[r2SCAN ΔSCF on r2SCAN+rVV10 geometries] amorphous Si3N4 with 4.3 NH2 and 4.3 NH per nm², surface Si atom (bonded to 3 N, and to O of the adsorbate; 2.4 Å below the adsorbate-free surface's top heavy atom) beside reacted W(CO)6 (inserted into a surface Si-N bond), coverage 0.86 per nm² (remark: its lab check passed, but had no case like this; one small patch, and a learned potential made the glass; the surface is metastable, as it has a lower form; other products may be lower): Si 2p3/2 core-electron binding energy (CEBE) from the adsorbate-free substrate's vacuum level on a scale anchored to one measured line = 105.37 eV, Si 2p3/2 relative binding energy (substrate line set to zero) = 0.14 eV, initial-state contribution to the Si 2p3/2 core-level shift relative to the substrate peak = 0.07 eV, Si 2p3/2 XPS shift due to final-state effects, measured from the substrate's own peak = 0.07 eV
[r2SCAN ΔSCF on r2SCAN+rVV10 geometries] amorphous Al2O3 with a surface OH density of 7.2 nm⁻², Si atom (in a molecule with no bond to the surface; bonded to 3 C and Cl) of intact adsorbed SiMe3Cl, coverage 0.90 per nm² (remark: its lab check passed, but had no case like this; one small patch, and a learned potential made the glass; the surface is metastable, as it has a lower form; at best metastable, as a reacted form is lower): Si 2p3/2 core-electron binding energy (CEBE) from the adsorbate-free substrate's vacuum level on a scale anchored to one measured line = 106.12 eV
[PBEsol ΔSCF on r2SCAN+rVV10 geometries] Si(100)-(2×1), with one H on each dimer atom, surface Si atom (bonded to 3 Si, and to Co of the adsorbate; 0.2 Å below the adsorbate-free surface's top heavy atom; one of 2 alike) beside the adsorbed product of the step Si-H* + CoCp2 → Si-Co(C5H5)* + CpH, coverage 0.85 per nm² (remark: its lab check passed, but had no case like this; the product may have lower forms): Si 2p3/2 core-electron binding energy (CEBE) from the adsorbate-free substrate's vacuum level on a scale anchored to one measured line = 103.82 eV, Si 2p3/2 relative binding energy (substrate line set to zero) = -0.17 eV
[PBEsol ΔSCF on r2SCAN+rVV10 geometries] (101) face of alpha-cristobalite SiO2 with 2.4 O-bound trimethylsilyl groups and 2.4 OH groups per square nanometre (remark: its lab check passed, but had no case like this; one of several forms of this termination): vacuum-referenced Si 2p3/2 XPS binding energy of the interior component at a depth of roughly 7 Å (calibrated to a single measured peak) = 107.58 eV, vacuum-referenced O 1s XPS binding energy of the interior component at a depth of roughly 7 Å (calibrated to a single measured peak) = 537.22 eV
[PBEsol ΔSCF on r2SCAN+rVV10 geometries] bare, unpassivated NiSi(010) (space group No. 62, Pnma setting, b shortest), surface Si atom (bonded to 4 Ni and Si, and to B of the adsorbate; 0.1 Å above the adsorbate-free surface's top heavy atom) beside reacted BF3 (split into BF2 (on Si) and F (on Si)), coverage 0.89 per nm² (remark: its lab check passed, but had no case like this; the thin slab distorts; the surface is metastable, as it has a lower form; other products may be lower): Si 2p3/2 binding energy (referenced to the Fermi level, calibrated to one measured line) = 99.18 eV, Si 2p3/2 relative binding energy (substrate line set to zero) = -0.59 eV
[PBEsol ΔSCF on r2SCAN+rVV10 geometries] bare CoSi2(111), ending in a Si-Co-Si trilayer, surface Si atom (bonded to H, 3 Co and 2 Si; level with the adsorbate-free surface's top heavy atom) beside reacted trisilylamine (split into H7NSi3 (on Co and Si), H (on Co) and H (on Co and Si)), coverage 0.91 per nm² (remark: its lab check passed, but had no case like this; other products may be lower): Si 2p3/2 binding energy (referenced to the Fermi level, calibrated to one measured line) = 99.38 eV, Si 2p3/2 relative binding energy (substrate line set to zero) = -0.19 eV